Simulation summary

## amorphous In-Zn mixed oxide with a molar In-to-Zn ratio of 1:2, O atom (bonded to 1 In and 3 Zn; 3.50 Å from the defect) at an O vacancy holding two H (charge +2; as one H on metal and a hydroxyl; the missing O was bonded to 1 In and 3 Zn; nearest metals Zn at 1.9 Å, Zn at 2.0 Å, In at 2.2 Å, Zn at 2.2 Å and Zn at 2.8 Å)
r2SCAN results
remark: not checked against measurements; a learned potential made the glass; without the cell's charged background, about 0.2 eV higher per unit of positive charge; with the core hole its sign may differ
initial-state O 1s binding-energy shift (relative to its element's mean in the defect-free film): -0.22 eV
initial-state O 1s binding-energy shift (relative to the same atom without the defect): -0.04 eV